Computed values

We ran ωB97M-V/C-PCM//B3LYP-D4 on the aqueous cleavage of the Si-H bond of Si(SiH3)2(OH)-H (a cluster model of silicon) by OH⁻ with N(CH3)4⁺ (3 further explicit waters, etchant at 1 mol/L, its parts already together, associative path) (remark: this method missed its lab check; in ωB97M-V/SMD it lies below a neighboring minimum, so is no barrier from that side) and found that its Gibbs energy of the third transition state relative to the separated reactants (H transfer, 25 °C) is 4.7 kJ/mol.

We ran ωB97M-V/C-PCM//B3LYP-D4 on the reaction in water in which HO2⁻ retains its O–O bond while cleaving the Hf–O bond of a Hf(OH)3-OHf(OH)3 cluster used to model HfO2 (3 further explicit waters, etchant at 1 mol/L, a path on which the metal first binds the new group) (remark: this method missed its lab check; in ωB97M-V/SMD it lies below a neighboring minimum, so is no barrier from that side; includes the metal's uptake of water; the metal may hold too few waters; forms with a further bridge, which can be much lower, were left out) and found that its Gibbs energy of the third transition state relative to the separated reactants (H transfer, 25 °C) is -212.4 kJ/mol.